First-principles data

## Ba2ZnBiSb (Ima2), +2.4% (100) biaxial strain
PET-OMat-S (machine-learned potential) results
ΔE vs. the undeformed cell: 8.052 meV per atom
average in-plane stress (σ_xx + σ_yy)/2 (tensile > 0): 1.332 GPa

## Pt4S5Se3 (Pm)
PBE+D3(BJ) results
electronic DOS in a window of about ±0.4 eV centered on the Fermi energy: 0.173 states/eV per atom

## Al3FeCo2Ni2 (I4mm), uniaxial [100] strain of +0.8%
MACE-MPA-0 (machine-learned potential) results
atomic volume: 11.9 Å3/atom

## Mg3GaN (Pm-3m)
DFT (PBE) results
Poisson's ratio (Voigt–Reuss–Hill average): 0.211
polycrystalline longitudinal elastic wave velocity v_l: 6.639 km s⁻¹
polycrystalline transverse sound velocity: 4.020 km s⁻¹
Debye temperature (elastic): 522.3 K

## TiTaC2 (R-3m)
DFT (PBEsol) results
mass density: 10.03 g/cm3
mean nearest-neighbour distance: 2.181 Å
a-axis lattice constant: 3.097 Å
c-axis length: 15.12 Å
mean distance between the titanium site and the 6 closest atoms: 2.174 Å

## Mg3ZnO4 (Pm-3m), [001]–[110] shear strain: +3.6%
DFT-LDA results
computed E_g^dir: 2.950 eV

## Sr2HfTiO6 (Amm2)
DFT (PBE) results
E_form: -3.20 eV/atom

## HfZrO4 (Pc)
SCAN results
remark: doubtful
reciprocal of the direction-averaged inverse hole effective mass: 2.438 m_e